First-principles data

- Si-rich hydrogenated amorphous silicon nitride (a-SiN:H, 13 at.% H, Si52N56H16 supercell), reaction Si-N + NH3 → Si-NH2 + H-N of one molecule with one Si-N bond, at one 1.71 Å bond picked as typical, with the attacked Si bonded to 1 H and 3 N, and the leaving N to 3 Si at angles of 115° and 118° to the bond: rev-vdW-DF2 on r2SCAN+rVV10 geometries (remark: barely checked against measurements; the glass is a bond-switching model; other bonds change too; probably about 0.2 eV too low, to judge by coupled cluster on molecules; includes the molecule's move from another atom, where it may react more easily; the attacked bond doesn't fully break) activation energy E_a from the lowest-energy pre-reaction state at the bond 2.29 eV